VASP (HSE06 single points, Freysoldt) predicts that 3-fold VO beside the dopant in Sc-doped polar HfO2 with Δμ(O) = −2.6 eV has an E_relax for the first trapped electron of 1.14 eV, an optical trap depth of the first electron of 3.24 eV and an E_binding of 0.906 eV.